DFT results

BaSrF$_4$ in P4/nmm | vdW-DF-cx | electron effective mass m*: 0.50 m_0